formula & symmetry & system & functional & remark & result \\
\hline
carbon substituting for selenium in a free-standing black-phosphorus-like puckered GeSe monolayer & - & - & r2SCAN+rVV10 & a lower bound, as the guest's own compounds aren't counted; not checked against measurements & ΔH_f of the neutral defect, Ge-rich, C referenced to graphite 3.65 eV; ΔH_f of the neutral defect, Se-rich, C referenced to graphite 3.82 eV \\
Si-doped antipolar orthorhombic Pbca Hf0.5Zr0.5O2 with 6.25% of the cation sites occupied by Si & - & in-plane lattice fixed to the polar phase's (111) plane at -2% biaxial strain, most stable orientation of this phase, one Hf15Zr15Si2O64 special quasirandom structure & LDA & not checked against measurements & relative energy (polar Pca2_1 film = 0) -2.3 meV per formula unit \\
tantalum (Ta) & Im-3m & randomly placed interstitial N atoms, c = 12.0/100 per lattice site & PBEsol & - & density ρ 16.5 g/cm3; volume dilatation referred to a perfect lattice of as many sites (uncertain by no less than 0.5 percentage points) 4.7 % \\
amorphous MoO3 with 4.1 OH per nm² (a model of molybdenum's native oxide) & - & HfCl4 adsorbed on a full inhibitor layer of 3-hexyne (bound by hexyne + H* → C6H11*; 2.7 per nm²), 1.46 nm² cell & rev-vdW-DF2//r2SCAN+rVV10 & not checked against measurements; one patch of a glass that a learned potential made & E_ads of the molecule (negative = bound) -0.79 eV \\